First-principles data

According to r²SCAN+rVV10 on rev-vdW-DF2 geometries, an ordered monolayer of the carboxylic acid C12H24O3 (R-COOH → RCOO* + ½ H2, R = 11-hydroxyundecyl) on Al(111) (clean surface) (4.15 molecules per nm², 2 per cell) (remark: not checked against measurements) has a substrate work function before coating of 4.15 eV. According to optB88-vdW on rev-vdW-DF2 geometries, an ordered monolayer of the alcohol C8H18O (R-OH → RO* + ½ H2, R = octyl) on Ta(110) (clean surface) (4.35 molecules per nm², 1 per cell) (remark: not checked against measurements; noisy by about 0.05 eV) has a substrate work function before coating of 4.99 eV. At the r²SCAN+rVV10 on rev-vdW-DF2 geometries level, an ordered monolayer of the amine C18H39N (R-NH2 → RNH2*, R = octadecyl) on bare Cu(110) (3.72 molecules per nm², 1 per cell) (remark: not checked against measurements) shows a substrate work function before coating of 4.55 eV.